Within PBE, Pb2HfTiO6 in R3m (remark: doubtful: it includes the strain energy of another functional's geometry) is found to have a ΔE (vs. Pmm2 phase) of 6.07 meV/atom.

Ta2O5 in I4/mmm was studied in PBEsol, where its ΔE (vs. Pmm2 phase) equals 117.3 meV/atom.

Pb2SSe in R-3m was studied in PBEsol, where its ΔE (vs. Pmm2 phase) equals -8.72 meV/atom.

wurtzite GeSi was studied in PBE+SOC, where its ΔE (vs. Pmm2 phase) equals 17.14 meV/atom.

Within PBE, Pb2ZrTiO6 (PZT 50/50) in R3m is found to have a ΔE (vs. Pmm2 phase) of 6.23 meV/atom.

Within PBEsol, SSeSn2 in P4/mmm is found to have a ΔE (vs. Pmm2 phase) of 1.06 meV/atom.

Fe4STe3 in Amm2 was studied in PET-OMat-S (machine-learned potential) (remark: doubtful: it includes the strain energy of another functional's geometry), where its ΔE (vs. Pmm2 phase) equals -0.70 meV/atom.

O6Sr2TiZr in P4mm was studied in PBE, where its ΔE (vs. Pmm2 phase) equals 5.75 meV/atom.

Within MACE-MPA-0+D3(BJ) (machine-learned potential), O6SnSr2Zr in I4/m is found to have a ΔE (vs. Pmm2 phase) of -60.58 meV/atom.